Simulation summary

r2SCAN on r2SCAN+rVV10 geometries predicts that a surface In atom (bonded to 3 O and 3 F; 1.5 Å below the surface's top heavy atom) of fluorinated bixbyite In2O3(111), with 3.4 bridging F per nm² has a Bader charge of In (ground state) of 2.00 e and a Bader charge of In (with the core hole, counting its charge) of 2.46 e.

r²SCAN gives a hydrogen interstitial (H$_{\mathrm{i}}$) in indium(III) phosphide (charge +1, atom: In with 1 H at 2.14 Å and 3 P at 2.50 Å, 2.1 Å from the defect) a Bader charge of In (ground state) of 0.80 e and a change in the Bader charge of In (from the perfect crystal) of -0.02 e.

r²SCAN predicts that a defect pair of silicon substituting for gallium and an oxygen interstitial (Si$_{\mathrm{Ga}}$–O$_{\mathrm{i}}$) in IGZO (space group P2/m) (Ga and Zn ordered in rows, charge +1, on the O site with 1 Ga at 1.94 Å and 3 In at 2.21 to 2.23 Å) has a Bader charge of In (one atom 3.1 Å from the defect's centre) of 1.96 e, a Bader charge of O (mean over 2 atoms 3.4 Å from the defect's centre) of -1.28 e, a Bader charge of Ga (one atom 3.5 Å from the defect's centre) of 1.93 e, a Bader charge of In (mean over 2 atoms 3.5 Å from the defect's centre) of 1.95 e and a Bader charge of Zn (mean over 2 atoms 3.8 Å from the defect's centre) of 1.33 e.